When the etch step (*O)3Si(OH) + HF(g) + HF(g) → (*O)2SiF(OH) + *OH + HF(g) (HF breaking the Si-O back bond, with a second HF as the proton's relay) on SiO2(101) (α-cristobalite) with a surface hydroxyl density of 4.9 nm⁻² in the form of single silanols (1.63 nm² surface cell) is calculated with rev-vdW-DF2//r²SCAN+rVV10 (remark: not checked against measurements; a better way to the gas may need less), the energy change on desorption of the gaseous product is 0.57 eV.